low-density amorphous InGaZnO4 (5.24 g/cm³), Zn atom (bonded to 5 O at 1.96 to 2.22 Å), defect-free quenched configuration #3
functional: r2SCAN
remark: such values missed their lab check; a learned potential made the glass
⁶⁷Zn quadrupole coupling C_Q (eQV_zz/h): 23.7 MHz
EFG asymmetry parameter η: 0.56